Calculated properties

formula	space group	case	method	remark	result
Sc4C (scandium carbide)	P-3m1	(10-11) slab, outermost layer Sc, subsurface Sc and C	r²SCAN	-	outward shift δz of outer Sc atoms with respect to mid-slab -0.23 Å
YMnAlO5 (yttrium manganese aluminum oxide)	Pbam	(101) slab, outermost layer half a layer of O, subsurface half a layer of Al, half a layer of Al, YO4, half a layer of O and 2 Mn	r2SCAN+U	-	outward shift δz of outer O atoms with respect to mid-slab -0.12 Å
Co2ZnGa intermetallic	I4/mmm	(001) slab, outermost layer half a layer of Co, subsurface ZnGa	r²SCAN	-	outward shift δz of outer Co atoms with respect to mid-slab -0.15 Å
MnCo3Ga4 intermetallic	P4/mmm	(104) slab, outermost layer MnCo3Ga4, subsurface MnCo3Ga4	r²SCAN	-	outward shift δz of outer Co atoms with respect to mid-slab -0.04 Å; outward shift δz of outer Mn atoms with respect to mid-slab 0.11 Å
Ni8Ir intermetallic	I4/mmm	(110) slab, outermost layer 3 Ni, subsurface Ni2Ir	r²SCAN	-	outward shift δz of outer Ni atoms with respect to mid-slab -0.07 Å
Cr3IrN (chromium iridium nitride)	Pm-3m	(110) slab, outermost layer half a layer of Cr, subsurface CrIrN	r²SCAN	-	outward shift δz of outer Cr atoms with respect to mid-slab -0.24 Å
BaFe2(P2O7)F2	Pmmn	(021) surface, ending in O (out of OF) over 2 O, F (out of OF) and P	r2SCAN+U	-	outward shift δz of outer O atoms with respect to mid-slab 0.12 Å
C4H8K2N4NiO10(11-1) surface	P2_1/c	outermost layer K (out of KHO), subsurface O (out of CHON), half a layer of C2O2, H2O2, ON, KHO, C, CHN (out of CHON), HO (out of KHO) and HO	r2SCAN+U+rVV10	-	outward shift δz of outer K atoms with respect to mid-slab -0.25 Å
Mg2PdGa2	C2/m	(20-1) surface, ending in Mg over MgGa	r²SCAN	-	outward shift δz of outer Mg atoms with respect to mid-slab -0.25 Å
B2 ZrCo	Pm-3m	(111) surface, ending in half a plane of Zr over Co	r²SCAN	-	outward shift δz of outer Zr atoms with respect to mid-slab -0.16 Å
V3B4 (vanadium boride)	Immm	(112) slab, outermost layer B, subsurface VB	r²SCAN	-	outward shift δz of outer B atoms with respect to mid-slab -0.04 Å
Tb7FeI12	R-3	(10-10) surface, ending in I over I, I, Tb, I, Tb, I, I, Tb and TbFe	r2SCAN+rVV10	-	outward shift δz of outer I atoms with respect to mid-slab -0.06 Å
BaGe5	Imma	(100) surface, ending in BaGe5 over BaGe5	r²SCAN	-	outward shift δz of outer Ba atoms with respect to mid-slab -0.28 Å
orthorhombic inverse perovskite Ca3GeO(121) surface	Pnma	outermost layer 4 Ca, subsurface Ca	r²SCAN	The ionisation energy lies outside the usual range, so it may be wrong	outward shift δz of outer Ca atoms with respect to mid-slab -0.31 Å
BaMg2O3	Immm	(011) surface, ending in half a plane of Ba over O	r²SCAN	-	outward shift δz of outer Ba atoms with respect to mid-slab -0.22 Å
AgAl5Se8 (silver aluminum selenide)	P-42m	(001) slab, outermost layer half a layer of Ag, subsurface 2 Se	r2SCAN+rVV10	-	outward shift δz of outer Ag atoms with respect to mid-slab -1.11 Å
KNa2P3O9(010) surface	P-1	outermost layer half a layer of O, subsurface K, half a layer of O and P	r²SCAN	-	outward shift δz of outer O atoms with respect to mid-slab -0.03 Å
Cu2WO4 (copper tungsten oxide)	P-1	(010) slab, outermost layer half a layer of O, subsurface half a layer of O and CuW	r²SCAN	-	outward shift δz of outer O atoms with respect to mid-slab 0.00 Å
Ba2SrSnO (barium strontium tin oxide)	Imma	(121) slab, outermost layer Ba (out of BaSr), subsurface Sr (out of BaSr) and Ba2Sn2O2	r2SCAN+rVV10	-	outward shift δz of outer Ba atoms with respect to mid-slab -0.13 Å
Y6P2TeSe3(11-2) surface	C2/m	outermost layer Y6P2TeSe3, subsurface Y6P2TeSe3	r²SCAN	-	outward shift δz of outer P atoms with respect to mid-slab 0.01 Å; outward shift δz of outer Te atoms with respect to mid-slab 0.42 Å
Ce2O2Te(103) surface	I4/mmm	outermost layer O, subsurface Ce	r²SCAN	-	outward shift δz of outer O atoms with respect to mid-slab -0.08 Å
Nb2NiAl3 intermetallic	P6_3/mmc	(10-11) slab, outermost layer half a layer of Ni, subsurface 2 Al	r²SCAN	-	outward shift δz of outer Ni atoms with respect to mid-slab -0.39 Å
Pd2Si	P4/nmm	(001) surface, ending in Pd over Si	r²SCAN	-	outward shift δz of outer Pd atoms with respect to mid-slab -0.18 Å
MgCdTe2 (magnesium cadmium telluride)	P-4m2	(100) slab, outermost layer half a layer of CdTe, subsurface MgTe	r2SCAN+rVV10	-	outward shift δz of outer Cd atoms with respect to mid-slab -0.65 Å; outward shift δz of outer Te atoms with respect to mid-slab 0.17 Å
Ca3GeN(110) surface	Pm-3m	outermost layer half a layer of Ca, subsurface CaGeN	r²SCAN	-	outward shift δz of outer Ca atoms with respect to mid-slab -0.46 Å
Ho2Zn(SO4)2(TeO3)2	P-1	(011) surface, ending in O over half a plane of S2O2, O, O and Ho	r²SCAN	-	outward shift δz of outer O atoms with respect to mid-slab -0.11 Å
brannerite-type ZnV2O6(20-1) surface	-	outermost layer O, subsurface V	r²SCAN	-	outward shift δz of outer O atoms with respect to mid-slab -0.02 Å
Ti3AlC2 (titanium aluminum carbide)	P6_3/mmc	(10-12) slab, outermost layer half a layer of Al2C2, subsurface Ti	r²SCAN	-	outward shift δz of outer Al atoms with respect to mid-slab -0.36 Å; outward shift δz of outer C atoms with respect to mid-slab -0.25 Å
YNiAl4 intermetallic	Cmcm	(010) slab, outermost layer half a layer of Al, subsurface Al	r²SCAN	-	outward shift δz of outer Al atoms with respect to mid-slab -0.28 Å
V4Zn5 intermetallic	I4/mmm	(101) slab, outermost layer half a layer of V2Zn, subsurface VZn2	r²SCAN	-	outward shift δz of outer V atoms with respect to mid-slab -0.14 Å; outward shift δz of outer Zn atoms with respect to mid-slab -0.17 Å
UNi2B2C(112) surface	I4/mmm	outermost layer B, subsurface UNi2C	r²SCAN	-	outward shift δz of outer B atoms with respect to mid-slab -0.20 Å
KSb2(PO4)(SO4)2(011) surface	P-1	outermost layer K, subsurface O	r²SCAN	-	outward shift δz of outer K atoms with respect to mid-slab -0.63 Å